DFT results

Compound & Case & Method & Remark & Calculated band gap E$_g$ at Γ of the pristine host (no molecule present) [eV] & Calculated Γ-point electronic gap of the cell in the initial state (molecule in place, not yet reacted) [eV] & Calculated E$_{LUMO}$ − E$_{HOMO}$ at Γ for the TS cell [eV] & Calculated supercell band gap at Γ in the product state [eV] \\
\hline
SiOCN (amorphous, 11 at% H, model formula Si$_{40}$O$_{40}$N$_{18}$C$_{10}$H$_{14}$) & reaction Si-C + NH3 → Si-NH2 + H-C of one molecule with one Si-C bond, at one 1.98 Å bond picked for a low transition state and for a low product, with the attacked Si bonded to 2 O, 1 N and 1 C, and the leaving C to 2 H and 2 Si at angles of 97°, 109° and 140° to the bond & PBE0-D3(BJ) on r²SCAN+rVV10 geometries & the glass is a bond-switching model & 6.46 & 6.44 & 4.92 & 6.53 \\